Calculated properties

crystal	symmetry	method	remark	highest phonon wavenumber at q = 0 (without LO–TO splitting) [cm^-1]
NbVSb4	Cm	PBEsol	without LO-TO splitting	279
Ca2SrZn3	P4/mmm	MACE-MPA-0 (machine-learned potential)	without LO-TO splitting	152
AgAlMg6	I4/mmm	EAM (force field)	doubtful: it relaxed to a cell whose proportions differ from the given one's by over 8%; without LO-TO splitting	284
Mo2RuV3	Cmmm	PET-MAD-S 1.6 (machine-learned potential)	without LO-TO splitting	301
O4TiV	C2221	SevenNet-0 (machine-learned potential)	without LO-TO splitting	768
CoO6Pt2	P-31m	PBEsol	without LO-TO splitting	625
ScMoO4F	C2/m	PET-OMAD-S (machine-learned potential)	without LO-TO splitting	970
Cl4HgK2	C2/m	MACE-MPA-0+D3(BJ) (machine-learned potential)	without LO-TO splitting	261
AlInS2	C2/m	SevenNet-0 (machine-learned potential)	without LO-TO splitting	453
CaIr2Zr	P4/mmm	PBEsol	without LO-TO splitting	261
AsCZr3	Cmcm	PET-OMAD-S (machine-learned potential)	without LO-TO splitting	587
As2Ge3P	C2/m	rVV10	without LO-TO splitting	334
MoCo2	Cmcm	SevenNet-l3i5 (machine-learned potential)	without LO-TO splitting	267
MgN2Sn	I-42d	MACE-MPA-0+D3(BJ) (machine-learned potential)	without LO-TO splitting	616
ClO2SbSr	P21/m	SevenNet-0 (machine-learned potential)	without LO-TO splitting	594
AsS2Sn6Te3	C2/m	MACE-MPA-0 (machine-learned potential)	without LO-TO splitting	138
Ho2O2Sb	I4/mmm	MACE-MPA-0 (machine-learned potential)	without LO-TO splitting	531
Ba4F10Sn	I4/m	PBEsol	without LO-TO splitting	309
Cu2Ni7	P-31m	PBEsol	without LO-TO splitting	279
Ir4PtV5	P4/mmm	SevenNet-l3i5 (machine-learned potential)	without LO-TO splitting	269
BaPd2Sb2Zr	P-3m1	PBEsol	without LO-TO splitting	173
MgNi2Si2	I4/mmm	PBEsol	without LO-TO splitting	475
TiNb3C2As2	P3m1	PBEsol	without LO-TO splitting	631
CoNi2Zn	P4/mmm	PBEsol	without LO-TO splitting	280